formula, space group, system, functional, remark, volume per atom [Å^3/atom]
CaZnAsCl, R-3m, -, r2SCAN+D3(BJ), -, 23
Hf1 Pt2 S10 Ta2, "C2/m, monoclinic", +1.5% biaxial strain in the (100) plane, rVV10, -, 21
S1 Se1 Si1, "C2/m, monoclinic", at 4 GPa, DFT (LDA), doubtful: it relaxed to a cell whose proportions differ from the given one's by over 8%, 21
ZrAuGa2, P4/mmm, -, DFT (PBEsol), -, 17
BiSbTe2Cl2, Pm, -, optB88-vdW, -, 33
Cd2STe, P3m1, -, AM05, -, 30
Cu1 Ni1 Si1 Sr1, "P6_3mc, hexagonal", -, WC, -, 19
As1 Ni5 Si1, "P4/mmm, tetragonal", +1% uniaxial strain along [001], DFT (LDA), -, 11
O4 Sb1 Y1, "I4_1/amd, tetragonal", -, DFT (r2SCAN), -, 15
chalcopyrite MgSiN2, -, -, hybrid DFT (HSE06), -, 11
ordered Sr0.5Ca0.5Te, "P4/mmm, tetragonal", -, DFT (PBEsol), -, 34
Bi1 Ga1 S6 Sb2, "R3m, rhombohedral", -, HSE06+D3(BJ), -, 22
Ba3 Mo1 O6, "C2/m, monoclinic", -0.75% biaxial strain in the (001) plane, HISS+SOC, -, 16
Cs2 Pd1 S2, "Immm, orthorhombic", -, DFT (r2SCAN), -, 29
MgSc2Hf, Cmmm, -, PET-MAD-S 1.6 (machine-learned potential), -, 24
Ag2 Cu1 S4 Sb1, "I-4, tetragonal", -, HSE12, -, 23